Task: estimate the PBE+D3(BJ) result for a sheet of W2MoS4Se2 (Cm) (2 layers).
Answer: direction-averaged hole mass m_h (harmonic mean) 0.975 m0

Task: estimate the HSE06@PBE result for a SnGeTe2(0 1 0) slab (Cm, no. 8) (t_film = 10.7 Å).
Answer: electron affinity 3.99 eV

Q: What does DFT-PBEsol give for the (11-20) facet of MgZnO2 (magnesium zinc oxide) (R-3m, no. 166) (t_film = 7.5 Å)?
A: The E_vac − E_VBM is 4.76 eV.

Q: What does DFT-PBE give for the (11-20) surface of HgZnSSe (R3m) (8.1 Å film)?
A: The calculated energy gap is 1.25 eV.

Task: estimate the DFT-PBEsol result for TiW (Cmmm).
Answer: density of states within about 0.2 eV of the Fermi energy 1.403 states/eV per atom and average electron speed at the Fermi level 3.981 10⁵ m/s

Task: estimate the DFT-PBE result for HfZrTi4V2Si8 (Cmmm).
Answer: ΔH_f -0.43 eV atom⁻¹

Q: What does DFT-PBE give for a (100) slab of tin dioxide (approx. thickness 7 Å, S instead of the outermost O)?
A: The E_vac − E_VBM is 6.12 eV.

Q: What does DFT-PBEsol give for a WSiC2(11-20) slab (P3m1, no. 156) (t_film = 9.3 Å)?
A: The E_vac − E_F is 4.62 eV.